Task: estimate the AM05 result for CdHg3Se2Te2 in Pmm2, No. 25.
Answer: formation energy -0.3 eV per atom

Q: What does r2SCAN meta-GGA give for Hf3Ru2Pd in P4/mmm?
A: The atomic volume is 17 Å^3/atom.

Task: estimate the SCAN+rVV10 result for ilmenite-type TiNiO3 (uniaxial [0001] strain of -1.5%) (remark: not the ground state).
Answer: computed band gap E_g 2.3 eV

Q: What does r2SCAN meta-GGA give for Al5GaPAs5 in P3m1, No. 156 ((0001) plane strained biaxially by +2.4%, remaining dimensions unchanged)?
A: The E(ε) − E(0) is 14.97 meV atom⁻¹ and the average of the two in-plane principal stresses (tension taken as positive) is 4.222 GPa.

Task: estimate the HSE06 hybrid DFT result for Ti2Ta2C3 in C2/m.
Answer: atomic volume 12 Å^3/atom

Q: What does r2SCAN meta-GGA give for La2O3 in Pbcn, No. 60?
A: The density is 6.272 g/cm³, the average nearest-neighbor distance ⟨d_NN⟩ is 2.388 angstrom, the lattice constant a is 8.922 angstrom, the length of lattice vector b is 6.190 angstrom, the length of lattice vector c is 6.248 angstrom and the avg. NN distance at the La site (6 neighbors) is 2.458 angstrom.
Experimentally, La2O3 (P-3m1) has a density of 6.51 g/cm³ (approximate).

Q: What does GFN1-xTB (tight binding) give for NiSi2 in Fm-3m (+1% biaxial strain in the (001) plane)?
A: The lowest zone-center optical phonon frequency (negative if imaginary) is 169.1 cm^-1.

Task: estimate the r2SCAN meta-GGA result for LiRbTeBr6 in P312, No. 149.
Answer: computed band gap E_g 2.8 eV